Computed values

tetragonal MnNaRb2F6 (space group I4/mmm, tetragonal) | LDA | largest atomic spin magnetic moment: 3.811 Bohr magnetons
MnBiSe2Br, (001) film, about 13 Å thick, with In for the outermost Bi | HSE12 | largest atomic spin magnetic moment: 4.476 Bohr magnetons
cubic KAt (space group Fm-3m, cubic), neutral H at an interstitial site, 32-atom simulation cell | LDA (remark: doubtful: differences from other cells or methods may come from unequal k-meshes, smearings or other settings) | largest atomic spin magnetic moment: 0.270 Bohr magnetons
orthorhombic UPO4Cl (space group Cmcm, orthorhombic) | HSE06 | largest atomic spin magnetic moment: 1.664 Bohr magnetons
triclinic Cu2MgP2O8 (space group P1, triclinic) | r2SCAN | largest atomic spin magnetic moment: 0.722 Bohr magnetons
rhombohedral CoLa2SrBaTe2O12 (space group R3, rhombohedral) | r²SCAN+rVV10 | largest atomic spin magnetic moment: 2.626 Bohr magnetons
rhombohedral PdMnS2 (10-10) (space group R-3m, rhombohedral), thickness t = 5.4 Å | HISS | largest atomic spin magnetic moment: 3.869 Bohr magnetons
monoclinic Cr3RbCs2Se6 (space group Cm, monoclinic) | r²SCAN+rVV10 | largest atomic spin magnetic moment: 3.126 Bohr magnetons | energy relative to the composition-weighted average of RbCrSe2 and CsCrSe2 in their R3m forms: 4.206 meV/atom